DFT results

Compound; Symmetry; System; Method; Remark; Result
BaMnFeAs₂; I4̄m2; neutral vacant As site (VAs), 25-atom cell, from the pure elements; r2SCAN meta-GGA; doubtful; formation energy 2.67 eV
Rb₂PdO₂; Immm; -; DFT (PBEsol); -; "hole mass (harmonic mean over directions) 1.619 m_e; shear modulus (Hill average) 25.32 GPa; Young's modulus (Hill average) 66.42 GPa; Poisson's ratio (Hill average) 0.311; longitudinal speed of sound in a polycrystal 3.966 km/s"